First-principles data

- SrLu2O4 (Pnma): HSE computed minimum vertical gap between the valence and conduction bands 5.30 eV, computed E_g^SOC 5.28 eV
- La4ThBi5 (I4/m): r2SCAN+rVV10 volume 35.7 Å^3/atom
- Zr4Rh2N (Fd-3m), (111) surface: the study of adsorption in HSE06 (starting from r2SCAN's structures) E_ads(H) from HSE06 -1.199 eV
- Ca3Ga2O6 (I4/mmm): HSE computed band-gap energy 3.29 eV